## NaTl₂SbO₆ [R3, #146]
r2SCAN results
mean Na Bader volume: 7.7 Å³
mean Tl Bader volume: 16.7 Å³
mean Sb Bader volume: 9.2 Å³
mean O Bader volume: 13.9 Å³

## Ca2RhAg3 [R-3m]
r2SCAN results
mean Ca Bader volume: 14.6 Å³
mean Rh Bader volume: 25.6 Å³
mean Ag Bader volume: 22.6 Å³

## ScMg₃Zn₄ [I4/mmm, #139]
r2SCAN results
mean Sc Bader volume: 12.2 Å³
mean Mg Bader volume: 6.4 Å³
mean Zn Bader volume: 27.2 Å³

## Zn₂Mn₉O₁₃ [P1̄, #2]
r²SCAN+U results
mean Zn Bader volume: 10.7 Å³
mean Mn Bader volume: 9.9 Å³
mean O Bader volume: 12.9 Å³

## CsK2CoO2 [I4/mmm]
r2SCAN results
mean Cs Bader volume: 35.8 Å³
mean K Bader volume: 19.3 Å³
mean Co Bader volume: 24.8 Å³
mean O Bader volume: 17.8 Å³

## MgCo4O8 [R3m]
r²SCAN+U results
mean Mg Bader volume: 4.5 Å³
mean Co Bader volume: 7.8 Å³
mean O Bader volume: 12.2 Å³

## ZrMn₂Ga₅ [I4/mmm, #139]
r2SCAN results
mean Zr Bader volume: 14.8 Å³
mean Mn Bader volume: 12.6 Å³
mean Ga Bader volume: 16.8 Å³

## Pt8InAl2 [C2/m]
r2SCAN results
mean Pt Bader volume: 18.3 Å³
mean In Bader volume: 13.5 Å³
mean Al Bader volume: 4.6 Å³